Relaxed structures from a DFT study of these cases:
- an O vacancy with added F near the interface of Al2O3 on cation-terminated In0.5Ga0.5As(001)
- an O vacancy near the interface of Al2O3 on cation-terminated In0.5Ga0.5As(001)

They can include metastable forms and reference structures, such as a clean host or a free molecule. Learned potentials proposed many of the starting structures, and made any amorphous part.

A periodic cell (Al58As48FGa28H2In28O97, charge -1), relaxed in HSE06:
262
Lattice="11.849 0 0 0 11.7451 0 0.4268 0.5867 31.418" pbc="T T T"
In 6.495 5.641 0.032
In 0.492 0.116 0.081
Ga 9.071 3.133 0.069
O 7.855 10.595 0.131
Ga 2.663 3.299 0.242
In 11.418 6.602 0.278
In 6.13 0.058 0.472
Ga 2.91 9.165 0.845
Ga 8.951 9.269 0.834
As 4.404 4.706 1.531
As 7.662 1.795 1.663
As 10.267 4.684 1.65
As 1.701 1.655 1.841
As 7.539 7.445 1.759
As 1.556 7.452 1.82
As 10.56 10.748 1.875
As 4.444 10.595 2.019
In 0.054 3.193 3.128
In 5.948 3.239 3.095
Ga 9.041 0.335 3.225
Ga 8.904 6.041 3.246
Ga 3.117 6.055 3.189
In 6.014 8.93 3.305
In 0.092 9.087 3.317
Ga 3.027 0.31 3.407
As 1.714 4.591 4.631
As 7.666 10.494 4.63
As 4.499 1.75 4.723
As 10.345 1.788 4.721
As 7.553 4.585 4.703
As 4.367 7.537 4.742
As 10.335 7.521 4.677
As 1.708 10.496 4.798
In 6.068 0.19 6.145
In 0.128 6.069 6.127
Ga 8.99 9.013 6.14
In 11.916 0.252 6.18
Ga 3.068 3.162 6.164
Ga 8.954 3.167 6.198
In 6.007 6.079 6.189
Ga 3.053 9.018 6.24
As 1.709 1.686 7.632
As 10.376 4.611 7.621
As 7.627 7.554 7.626
As 4.468 10.481 7.639
As 10.351 10.467 7.62
As 7.63 1.653 7.655
As 4.429 4.596 7.65
As 1.687 7.52 7.657
Ga 3.075 0.194 9.092
In 6.029 3.123 9.122
In 11.948 3.127 9.12
Ga 3.072 6.051 9.115
Ga 9.014 6.072 9.086
In 6.038 9.002 9.128
In 11.923 8.988 9.111
Ga 8.996 11.91 9.118
As 1.694 10.456 10.536
As 4.451 1.631 10.572
As 10.386 1.611 10.579
As 1.696 4.602 10.578
As 7.663 4.594 10.551
As 4.471 7.481 10.571
As 10.369 7.492 10.596
As 7.645 10.439 10.599
Ga 3.07 3.11 12.007
Ga 9.016 3.099 12.024
Ga 3.052 8.95 11.968
In 11.981 6.049 12.106
In 6.117 6.062 12.077
Ga 8.977 8.921 12.076
In 6.076 11.94 12.067
In 11.96 11.871 12.081
As 4.496 4.54 13.441
As 4.44 10.386 13.386
As 1.711 1.653 13.48
As 7.674 1.67 13.525
As 10.397 4.519 13.524
As 1.727 7.553 13.536
As 10.352 10.365 13.519
As 7.674 7.483 13.636
Ga 3.086 11.837 14.814
Ga 3.204 6.065 14.881
In 11.931 3.022 15.04
In 6.036 3.111 15.009
In 5.961 9 14.992
Ga 8.992 11.846 14.968
Ga 9.056 5.893 15.091
In 11.889 8.911 15.077
As 4.562 1.375 16.315
As 1.93 4.46 16.268
As 1.687 10.519 16.326
As 7.474 10.582 16.426
As 10.409 1.442 16.506
As 4.551 7.369 16.48
As 7.63 4.459 16.563
As 10.475 7.308 16.619
Ga 8.588 8.706 17.592
Ga 3 8.874 17.629
Ga 3.151 2.775 17.657
Ga 8.916 2.785 17.942
In 0.632 5.935 17.885
In 6.833 6.672 17.862
In 0.498 0.395 18.03
O 1.484 7.838 18.239
In 6.086 0.459 18.321
O 1.592 2.145 18.566
O 7.876 1.504 18.919
O 4.375 3.408 18.906
H 9.753 3.641 18.943
O 3.274 9.965 19.017
F 5.932 8.446 19.126
O 8.582 9.895 19.209
O 4.171 0.88 19.539
O 3.474 6.103 19.49
O 0.702 4.73 19.692
Al 4.69 4.925 19.701
O 6.223 5.833 19.783
Al 0.899 8.401 19.757
O 11.231 9.253 19.836
O 11.636 11.677 19.925
Al 1.157 3.04 20.02
Al 7.008 9.488 19.992
O 5.871 10.802 20.007
Al 10.066 10.63 20.106
Al 4.059 10.967 20.157
Al 4.378 2.352 20.546
Al 8.04 1.529 20.739
O 11.852 7.133 20.69
O 11.501 2.53 20.805
O 6.298 2.249 20.877
Al 3.175 6.913 20.949
O 2.261 8.392 20.899
O 9.594 0.53 21.045
O 2.603 3.047 21.046
Al 0.509 5.584 21.214
O 4.8 4.105 21.325
Al 6.234 6.765 21.324
O 7.201 8.297 21.318
Al 11.459 0.829 21.527
O 8.602 3.158 21.464
Al 10.886 8.471 21.491
O 9.53 9.732 21.584
O 3.185 10.726 21.793
Al 10.328 3.335 21.915
Al 6.732 3.762 21.866
O 2.176 5.741 21.928
O 4.599 7.017 21.972
O 7.415 12.024 21.972
O 4.325 1.291 22.147
O 10.971 4.989 22.161
O 1.253 1.008 22.356
Al 3.102 4.177 22.385
O 6.967 5.511 22.36
Al 2.159 9.345 22.408
O 9.829 7.472 22.532
O 0.331 9.186 22.512
Al 6.011 1.171 22.571
Al 8.435 8.649 22.615
Al 2.886 0.469 22.791
Al 9.027 11.511 22.797
O 10.901 11.551 23.02
O 11.026 2.482 23.293
O 6.565 2.77 23.321
Al 10.305 6.063 23.461
O 1.625 3.835 23.568
O 2.876 8.17 23.582
Al 1.015 2.155 23.747
O 4.178 4.836 23.658
Al 3.821 6.64 23.756
O 8.53 10.047 23.777
Al 11.843 10.343 23.834
O 8.894 1.212 23.942
O 7.587 7.75 23.941
Al 7.321 6.032 24.04
O 1.808 10.399 24.069
O 2.806 1.37 24.336
O 8.985 5.234 24.251
O 6.185 0.545 24.365
O 11.76 6.416 24.42
Al 7.381 1.833 24.544
Al 1.201 5.168 24.71
O 5.248 6.865 24.758
Al 10.329 1.759 24.902
Al 2.406 9.027 25.058
O 12.109 1.511 25.213
Al 5.037 4.774 25.224
O 6.808 4.858 25.246
O 2.644 5.997 25.233
Al 8.171 9.005 25.178
O 11.042 9.634 25.232
O 6.353 9.625 25.449
O 9.497 7.649 25.598
Al 8.544 4.196 25.725
Al 11.405 7.833 25.702
O 10.246 3.42 25.823
Al 6.092 11.322 25.846
Al 3.706 1.552 25.855
O 4.61 3.132 25.948
Al 5.402 8.219 25.903
O 7.849 2.568 26.021
O 1.255 8.365 26.19
O 3.727 8.82 26.188
O 9.771 0.565 26.292
O 1.048 4.364 26.294
O 4.597 11.91 26.535
O 8.614 9.768 26.746
Al 10.304 10.571 26.699
Al 0.762 1.107 26.814
O 4.531 5.437 26.908
Al 2.631 5.166 26.997
O 11.159 6.607 27.048
O 2.411 1.549 27.108
Al 11.448 3.717 27.096
Al 9.396 6.704 27.073
O 6.588 7.537 27.092
O 12.114 11.239 27.059
O 6.963 12.114 27.22
O 8.708 5.112 27.261
Al 8.471 1.353 27.366
Al 2.621 8.156 27.565
Al 4.849 3.738 27.714
O 11.581 2.115 27.871
O 1.944 6.515 27.966
Al 5.603 6.394 28.122
Al 7.662 8.887 28.068
O 3.1 3.873 28.198
O 10.863 9.491 28.204
Al 12.139 6.252 28.436
O 4.188 7.639 28.381
Al 5.438 12.206 28.353
O 4.917 2.174 28.462
O 8.712 2.734 28.512
O 6.247 4.684 28.472
O 8.886 7.508 28.492
O 6.116 9.749 28.508
Al 0.405 10.45 28.593
Al 3.09 2.014 28.742
Al 7.98 4.283 28.718
O 11.783 4.541 28.688
O 1.999 9.585 28.663
O 9.257 12.13 28.847
O 3.741 11.96 29.139
Al 10.646 1.393 29.232
Al 5.213 8.602 29.437
Al 10.031 8.518 29.459
O 8.502 9.565 29.524
O 11.482 7.228 29.678
Al 3.059 10.525 29.749
O 11.801 11.78 29.724
O 6.166 7.136 29.767
Al 8.079 11.213 29.779
O 6.531 12.101 29.84
O 1.729 2.157 29.909
Al 0.647 3.559 30.016
O 8.296 4.776 30.446
O 10.892 2.696 30.541
O 4.186 9.412 30.578
H 4.128 3.245 30.68
O 1.495 4.647 31.088
O 10.452 8.794 31.195
O 2.167 10.803 31.237

A periodic cell (Al58As48FGa28H2In28O98, charge -1), relaxed in r2SCAN:
263
Lattice="11.849 0 0 0 11.7451 0 0.4268 0.5867 31.418" pbc="T T T"
In 0.444 0.148 0.031
In 6.532 5.575 0.041
Ga 9.097 3.13 0.131
O 7.654 10.409 0.05
Ga 2.612 3.353 0.241
In 11.572 6.453 0.277
In 6.148 0.071 0.461
Ga 8.923 9.198 0.657
Ga 2.928 9.231 0.854
As 4.373 4.728 1.534
As 7.656 1.801 1.68
As 10.261 4.69 1.697
As 7.537 7.432 1.729
As 1.67 1.675 1.814
As 1.6 7.489 1.821
As 10.463 10.752 1.768
As 4.435 10.666 2.036
In 0.045 3.197 3.145
In 5.915 3.252 3.087
Ga 9.03 0.335 3.204
Ga 3.124 6.101 3.198
Ga 8.885 6.073 3.244
In 6.012 8.952 3.249
In 11.881 9.128 3.222
Ga 2.992 0.357 3.399
As 1.695 4.638 4.63
As 7.636 10.526 4.617
As 4.449 1.795 4.733
As 10.307 1.803 4.719
As 7.522 4.618 4.693
As 4.358 7.597 4.737
As 10.304 7.577 4.657
As 1.647 10.53 4.751
In 6.031 0.226 6.124
In 0.091 6.123 6.104
Ga 8.959 9.064 6.122
In 11.887 0.285 6.168
Ga 3.033 3.221 6.164
Ga 8.917 3.206 6.177
In 5.98 6.125 6.174
Ga 3.008 9.077 6.198
As 1.665 1.744 7.627
As 7.582 1.71 7.641
As 4.381 4.667 7.649
As 10.319 4.674 7.605
As 1.646 7.592 7.634
As 7.586 7.618 7.617
As 4.401 10.544 7.624
As 10.299 10.529 7.619
Ga 8.948 0.243 9.099
Ga 3.027 0.264 9.082
In 5.984 3.189 9.106
In 11.896 3.195 9.098
Ga 3.014 6.129 9.092
Ga 8.961 6.143 9.067
In 5.974 9.063 9.105
In 11.884 9.059 9.095
As 7.6 4.683 10.547
As 1.637 10.542 10.54
As 4.381 1.724 10.567
As 10.316 1.704 10.573
As 1.633 4.692 10.559
As 4.39 7.561 10.569
As 10.313 7.57 10.579
As 7.581 10.523 10.569
In 6.02 0.288 12.035
Ga 2.999 3.215 11.989
Ga 8.962 3.214 12.013
Ga 2.974 9.027 11.968
Ga 8.926 9.025 12.023
In 11.907 0.237 12.072
In 6.016 6.125 12.07
In 11.906 6.124 12.096
As 4.364 10.488 13.356
As 1.621 1.812 13.476
As 7.602 1.8 13.495
As 4.386 4.63 13.479
As 10.275 10.471 13.489
As 10.328 4.619 13.558
As 1.636 7.631 13.553
As 7.622 7.568 13.571
Ga 3.038 12.008 14.737
Ga 8.963 0.278 14.899
Ga 3.022 6.091 14.928
In 5.961 9.122 14.894
In 5.936 3.176 15.022
In 11.905 3.199 15.126
Ga 8.974 6.039 15.074
In 11.753 8.968 15.062
As 1.551 10.695 16.173
As 4.472 1.435 16.325
As 7.438 10.741 16.309
As 4.477 7.529 16.358
As 10.34 1.562 16.515
As 7.615 4.511 16.546
As 1.759 4.679 16.496
As 10.341 7.408 16.682
Ga 2.85 9.018 17.327
Ga 8.73 9.089 17.512
Ga 3.08 2.878 17.655
In 6.381 6.417 17.809
In 0.408 0.464 18.039
Ga 8.842 2.761 18.055
O 1.476 7.982 18.092
In 6.082 0.384 18.287
In 0.473 6.159 18.306
O 7.344 8.142 18.396
O 1.613 2.098 18.584
O 4.361 3.305 18.928
O 7.86 1.409 18.957
O 2.795 9.996 18.978
H 9.579 3.674 19.069
O 8.73 10.133 19.134
O 3.402 5.982 19.483
Al 1.352 8.972 19.535
O 4.36 0.698 19.582
O 5.7 10.222 19.671
O 0.727 4.597 19.755
Al 4.607 4.795 19.787
O 6.101 5.799 19.804
Al 7.198 9.275 19.769
O 11.508 9.342 19.818
O 11.628 11.778 19.972
Al 1.181 2.934 20.081
Al 10.174 10.656 20.138
Al 3.987 10.778 20.056
O 11.751 6.929 20.43
Al 4.472 2.196 20.652
Al 7.93 1.467 20.821
O 6.335 2.344 20.803
O 11.485 2.492 20.821
O 2.258 8.246 20.866
Al 3.121 6.761 20.978
O 9.509 0.476 21.129
O 2.629 2.89 21.09
Al 0.445 5.497 21.234
O 7.213 8.211 21.223
Al 11.025 8.334 21.316
O 4.741 4.021 21.39
Al 6.218 6.7 21.366
O 9.617 9.548 21.424
O 8.57 3.067 21.621
O 3.036 10.6 21.584
Al 11.498 0.855 21.669
Al 6.719 3.692 21.931
Al 10.32 3.262 21.967
O 2.113 5.626 21.951
O 4.569 6.891 21.96
O 7.256 11.87 22
O 4.389 1.108 22.183
O 10.962 4.897 22.247
O 1.328 0.885 22.421
Al 3.077 4.08 22.401
O 6.923 5.463 22.418
Al 2.189 9.191 22.376
O 9.927 7.393 22.456
Al 8.538 8.564 22.52
O 0.376 9.019 22.5
Al 9.041 11.484 22.795
Al 2.942 11.916 22.898
Al 5.739 11.973 22.887
O 10.914 11.424 22.991
O 11.091 2.288 23.233
O 6.427 2.943 23.546
Al 10.291 6.045 23.503
F 4.588 10.781 23.517
O 1.667 3.741 23.614
O 2.934 8.07 23.567
O 4.21 4.719 23.682
O 8.608 10 23.692
Al 1.161 2.034 23.801
Al 11.885 10.227 23.77
O 8.917 1.201 23.875
Al 3.919 6.533 23.885
O 7.717 7.746 23.893
O 1.885 10.355 23.969
Al 7.182 6.1 24.13
O 8.94 5.248 24.275
O 2.863 1.259 24.385
O 11.801 6.385 24.408
O 6.315 0.502 24.539
Al 7.429 1.822 24.479
O 5.445 6.981 24.627
Al 5.408 3.931 24.69
Al 1.239 5.135 24.7
Al 10.38 1.708 24.886
Al 2.522 8.999 25.01
Al 8.286 8.985 25.146
O 12.154 1.484 25.243
O 2.686 5.99 25.206
O 11.108 9.597 25.212
O 6.795 4.826 25.318
O 6.485 9.616 25.504
O 9.583 7.61 25.586
O 10.291 3.388 25.741
Al 8.572 4.173 25.695
Al 11.512 7.812 25.686
Al 3.695 1.428 25.932
Al 5.512 8.204 25.888
O 7.888 2.521 25.998
O 4.679 2.962 25.95
Al 6.137 11.261 25.99
O 3.837 8.808 26.145
O 9.79 0.515 26.247
O 1.356 8.392 26.158
O 1.079 4.382 26.297
O 4.615 11.831 26.648
Al 10.394 10.527 26.702
O 8.727 9.717 26.756
Al 0.757 1.109 26.867
Al 2.737 5.231 26.957
Al 9.519 6.638 27.049
O 11.277 6.595 27.028
Al 11.467 3.719 27.062
O 4.54 5.543 27.057
O 6.681 7.567 27.142
O 12.134 11.228 27.061
O 2.413 1.52 27.163
O 8.833 5.042 27.247
O 6.965 12.117 27.307
Al 8.503 1.285 27.35
Al 2.721 8.226 27.574
Al 4.896 3.844 27.653
O 11.549 2.121 27.872
O 2.054 6.571 27.958
O 3.099 3.882 28.129
Al 5.659 6.418 28.147
Al 7.875 8.776 28.112
O 11.001 9.403 28.188
Al 5.432 0.615 28.409
O 6.372 4.683 28.447
Al 0.413 6.232 28.408
O 4.302 7.841 28.408
O 4.933 2.293 28.47
O 8.883 2.677 28.514
O 9.039 7.402 28.506
Al 0.448 10.472 28.617
Al 8.082 4.24 28.709
O 11.793 4.545 28.666
O 2.076 9.658 28.656
Al 3.097 2.122 28.758
O 6.484 9.787 28.781
O 9.179 12.032 28.825
Al 10.482 1.448 29.201
O 3.764 12.07 29.211
Al 10.219 8.427 29.481
Al 5.352 8.668 29.527
O 8.758 9.481 29.57
O 11.628 7.177 29.683
Al 7.89 11.018 29.651
O 11.752 11.824 29.69
O 6.205 7.123 29.807
Al 3.113 10.594 29.763
O 6.51 12.203 29.845
O 1.728 2.228 29.929
Al 0.601 3.586 30.018
O 8.353 4.731 30.449
O 10.875 2.705 30.568
H 4.071 3.374 30.638
O 4.283 9.526 30.609
O 1.43 4.729 31.086
O 10.588 8.693 31.246
O 2.16 10.831 31.229

A periodic cell (Al58As48FGa28H2In28O98, charge -1), relaxed in r2SCAN:
263
Lattice="11.849 0 0 0 11.7451 0 0.4268 0.5867 31.418" pbc="T T T"
In 0.42 0.138 0.029
In 6.523 5.558 0.046
O 7.641 10.41 0.043
Ga 9.088 3.118 0.126
Ga 2.6 3.334 0.233
In 11.557 6.457 0.28
In 6.135 0.075 0.441
Ga 8.91 9.196 0.646
Ga 2.92 9.236 0.86
As 4.361 4.716 1.533
As 7.646 1.795 1.677
As 10.256 4.683 1.692
As 7.533 7.425 1.724
As 1.659 1.665 1.811
As 1.594 7.487 1.821
As 10.449 10.743 1.769
As 4.435 10.669 2.034
In 0.044 3.196 3.143
In 5.91 3.248 3.088
Ga 9.022 0.332 3.205
Ga 3.121 6.098 3.196
Ga 8.883 6.069 3.241
In 6.013 8.952 3.245
In 11.876 9.126 3.224
Ga 2.989 0.355 3.398
As 1.693 4.637 4.631
As 7.634 10.524 4.62
As 4.446 1.792 4.735
As 10.305 1.802 4.716
As 7.521 4.616 4.692
As 4.357 7.597 4.733
As 10.302 7.574 4.658
As 1.646 10.528 4.752
In 6.032 0.228 6.127
In 0.094 6.125 6.106
Ga 8.961 9.065 6.125
In 11.889 0.289 6.167
Ga 3.034 3.223 6.166
Ga 8.919 3.207 6.177
In 5.983 6.128 6.172
Ga 3.011 9.078 6.198
As 1.668 1.746 7.629
As 7.587 1.712 7.643
As 10.323 4.675 7.607
As 1.651 7.594 7.638
As 7.589 7.62 7.619
As 4.405 10.545 7.627
As 10.304 10.532 7.62
As 4.386 4.671 7.65
Ga 8.957 0.248 9.102
Ga 3.034 0.27 9.085
In 5.992 3.196 9.107
In 11.904 3.201 9.102
Ga 3.023 6.135 9.096
Ga 8.968 6.148 9.07
In 5.982 9.069 9.109
In 11.893 9.066 9.097
As 1.647 10.549 10.545
As 4.391 1.731 10.57
As 10.326 1.71 10.578
As 1.643 4.698 10.563
As 7.608 4.69 10.551
As 4.4 7.567 10.575
As 10.322 7.578 10.58
As 7.593 10.529 10.574
In 6.034 0.298 12.037
Ga 3.014 3.226 11.995
Ga 8.974 3.224 12.016
Ga 2.988 9.038 11.974
Ga 8.94 9.033 12.03
In 11.922 0.248 12.078
In 6.03 6.135 12.079
In 11.921 6.137 12.097
As 4.381 10.499 13.362
As 1.64 1.821 13.483
As 7.614 1.811 13.499
As 4.399 4.643 13.49
As 10.294 10.478 13.496
As 10.341 4.635 13.559
As 1.65 7.642 13.558
As 7.636 7.58 13.581
Ga 3.062 0.275 14.746
Ga 8.981 0.289 14.897
Ga 3.041 6.112 14.938
In 5.977 9.136 14.906
In 5.951 3.187 15.03
In 11.924 3.221 15.121
Ga 8.998 6.059 15.084
In 11.775 8.981 15.075
As 1.585 10.702 16.185
As 4.491 1.449 16.343
As 7.46 10.757 16.313
As 4.491 7.549 16.378
As 10.361 1.582 16.502
As 7.631 4.531 16.548
As 1.778 4.695 16.503
As 10.37 7.418 16.698
Ga 2.881 9.046 17.373
Ga 8.749 9.097 17.509
Ga 3.098 2.898 17.667
In 6.398 6.429 17.823
In 0.438 0.495 18.014
Ga 8.868 2.789 18.038
O 1.503 8.014 18.134
In 6.105 0.388 18.302
In 0.533 6.175 18.339
O 7.356 8.162 18.392
O 1.635 2.121 18.604
O 7.893 1.433 18.942
O 4.367 3.332 18.948
O 2.82 10.024 19.027
H 9.614 3.692 19.056
O 8.757 10.14 19.134
O 3.396 6.008 19.515
O 4.38 0.713 19.605
Al 1.37 9 19.579
O 5.724 10.249 19.666
O 0.77 4.613 19.792
Al 4.606 4.822 19.811
O 6.098 5.823 19.817
Al 7.216 9.291 19.772
O 11.515 9.353 19.845
O 11.667 11.787 19.935
Al 1.205 2.942 20.11
Al 10.202 10.667 20.121
Al 4.018 10.796 20.114
O 11.789 6.959 20.459
Al 4.521 2.208 20.662
Al 7.985 1.506 20.797
O 6.365 2.36 20.797
O 11.489 2.529 20.83
O 2.291 8.298 20.914
Al 3.129 6.796 21.011
O 9.598 0.525 21.108
O 2.659 2.859 21.132
O 7.241 8.213 21.209
Al 0.462 5.52 21.262
Al 11.033 8.36 21.343
O 4.752 4.021 21.404
Al 6.227 6.721 21.384
O 9.621 9.612 21.453
Al 11.454 0.868 21.619
O 8.585 3.099 21.612
O 3.006 10.673 21.645
Al 6.736 3.702 21.938
O 7.377 11.886 21.901
Al 10.323 3.303 21.973
O 2.129 5.646 21.976
O 4.579 6.893 21.986
O 4.473 1.016 22.2
O 10.96 4.935 22.253
O 1.263 0.964 22.382
Al 3.078 4.093 22.421
O 6.926 5.471 22.425
Al 2.197 9.236 22.434
O 9.918 7.423 22.456
Al 8.523 8.587 22.525
O 0.378 9.041 22.523
Al 5.853 11.772 22.74
F 5.307 10.184 22.815
Al 9.076 11.462 22.759
Al 2.878 12.107 22.768
O 10.934 11.448 23.004
O 11.052 2.339 23.26
O 6.428 2.95 23.542
Al 10.269 6.072 23.512
O 1.632 3.769 23.607
O 2.93 8.076 23.597
O 4.201 4.718 23.698
O 8.596 10.011 23.703
Al 1.064 2.085 23.789
Al 11.88 10.238 23.804
O 8.89 1.171 23.859
Al 3.914 6.537 23.897
O 7.706 7.746 23.888
O 1.869 10.344 24.03
Al 7.173 6.101 24.14
O 2.835 1.302 24.321
O 8.931 5.246 24.281
Al 7.375 1.761 24.439
O 11.783 6.406 24.416
O 6.255 12.162 24.437
O 5.439 6.965 24.647
Al 5.409 3.923 24.687
Al 1.214 5.154 24.707
Al 10.333 1.69 24.885
Al 2.487 8.977 25.049
Al 8.261 8.984 25.147
O 12.118 1.461 25.232
O 2.669 5.989 25.217
O 11.083 9.589 25.226
O 6.786 4.821 25.325
O 6.462 9.593 25.522
O 9.557 7.599 25.592
Al 8.541 4.144 25.684
Al 11.482 7.809 25.708
O 10.254 3.362 25.754
Al 3.665 1.431 25.883
O 4.662 2.952 25.935
Al 5.489 8.186 25.907
Al 6.104 11.246 25.945
O 7.848 2.478 25.959
O 9.761 0.495 26.242
O 1.325 8.372 26.197
O 3.813 8.786 26.174
O 1.047 4.375 26.29
O 4.578 11.823 26.579
Al 10.363 10.514 26.712
O 8.701 9.701 26.766
Al 0.728 1.09 26.855
Al 2.714 5.217 26.959
Al 9.488 6.613 27.048
O 11.247 6.573 27.033
O 2.388 1.508 27.122
Al 11.438 3.702 27.059
O 4.516 5.53 27.068
O 12.108 11.213 27.07
O 8.801 5.017 27.242
O 6.653 7.549 27.162
Al 8.467 1.264 27.33
O 6.925 12.099 27.269
Al 4.873 3.826 27.646
Al 2.695 8.2 27.602
O 11.527 2.101 27.867
O 2.029 6.544 27.974
O 3.073 3.856 28.114
Al 7.85 8.754 28.116
Al 5.633 6.399 28.164
O 10.975 9.383 28.19
Al 5.41 0.593 28.383
Al 12.233 6.208 28.412
O 4.274 7.817 28.438
O 4.907 2.269 28.451
O 8.846 2.651 28.499
O 6.344 4.661 28.455
O 9.016 7.381 28.506
Al 0.42 10.453 28.623
Al 3.072 2.093 28.727
Al 8.056 4.219 28.706
O 11.768 4.521 28.664
O 2.045 9.633 28.676
O 6.464 9.772 28.789
O 9.148 12.006 28.805
Al 10.453 1.424 29.19
O 3.742 12.035 29.164
Al 10.197 8.406 29.482
Al 5.335 8.652 29.54
O 8.734 9.456 29.581
Al 7.866 10.996 29.646
O 11.599 7.153 29.687
O 11.718 11.803 29.695
O 6.19 7.108 29.819
Al 3.094 10.577 29.763
O 6.489 12.19 29.824
O 1.713 2.198 29.911
Al 0.586 3.559 30.008
O 8.338 4.712 30.445
O 10.855 2.683 30.558
H 4.065 3.357 30.636
O 4.269 9.521 30.616
O 1.417 4.699 31.075
O 10.585 8.696 31.241
O 2.156 10.837 31.233
